Crystal	Symmetry	Method	Bulk modulus [GPa]
ordered AlAs0.25P0.75	Pm-3m, no. 221	DFT (PBEsol)	104
CaTi2Ir2	I4/mmm	DFT (PBEsol)	138
BSi2P	I-42d	DFT-LDA	124
ZrTa2Ge6	C222	PET-MAD-S 1.6 (machine-learned potential)	128
Ba6PdN	C2/m	PET-OMAD-S (machine-learned potential)	13
Mo6 Ta5 Zr1	Immm, no. 71	PET-OMat-S (machine-learned potential)	207
Al1 N3 Sc4	P6_3/mmc, no. 194	hybrid DFT (HSE06)	148
PtNi2Si4	R-3m	PET-OMat-S (machine-learned potential)	160